Calculations on B on Ga's site next to Mn on Ga's site in wurtzite GaN (P63mc) (charge +2, Cs symmetry, local vibrational mode: the 2nd highest of 8 found about its light atoms) with r²SCAN yield a Δω_harm (¹¹B→¹⁰B at defect B) of 30.4 cm-1.